DFT results

As substituting for Sn (site 1 of 2) in Cu3Sn2Bi (space group P-3m1) (25% As) was studied in DFT-PBEsol, where its density of states within about 0.4 eV of the Fermi level equals 0.387 states/eV per atom.
Within DFT (LDA), a neutral vacancy on the hafnium sublattice (VHf) in hafnium indium carbide MAX phase (32-atom cell) is found to have a density of states within about 0.4 eV of the Fermi level of 0.431 states/eV per atom.
Within LAK, the (110) surface of tantalum phosphide (TaP) (space group I4<sub>1</sub>md) (5.9 Å film) (remark: doubtful: it includes the strain energy of another functional's geometry) is found to have a surface energy of 2.16 J/m2.
Within PET-MAD-S 1.6+D3(BJ) (machine-learned potential), rhombohedral bismuth selenide is found to have an elastic constant C44 of 19.64 GPa and a Poisson's ratio (Hill average) of 0.263.
Within PET-OMAD-S (machine-learned potential), a (001)-oriented B1 indium nitride surface (11.6 Å film) is found to have a surface energy of 0.84 J/m2.
Within DFT-PBEsol, the (001) surface of thenardite (sodium sulfate) (space group Fddd) (6.2 Å film) is found to have a surface energy of 0.32 J/m2.
Within DFT-PBEsol, Ti<sub>2</sub>CuAl (space group P4/mmm) is found to have a bulk modulus of 129 GPa.
The (100) surface of rhodium germanide (RhGe) (space group Pnma) (8.5 Å film) was studied in PET-MAD-S 1.6 (machine-learned potential), where its surface energy equals 2.04 J/m2.
Within DFT (LDA), CaIn<sub>2</sub>Si<sub>2</sub> (space group P4mm) (remark: doubtful: it includes the strain energy of another functional's geometry) is found to have a formation energy of 0.04 eV/atom.
Within DFT-PBEsol, ZrV<sub>2</sub>CN<sub>2</sub> (space group P3m1) is found to have a formation energy of -1.06 eV/atom.
Within WC, a (0001)-oriented SrCd<sub>2</sub>P<sub>2</sub> surface (space group P-3m1) (14.6 Å film) (remark: doubtful: it includes the strain energy of another functional's geometry) is found to have a surface energy of 0.55 J/m2.
Germanium at the aluminum position (GeAl) in B2 AlNi (space group Pm-3m) (1 in 16) was studied in MS2, where its density of states within about 0.4 eV of the Fermi level equals 0.429 states/eV per atom.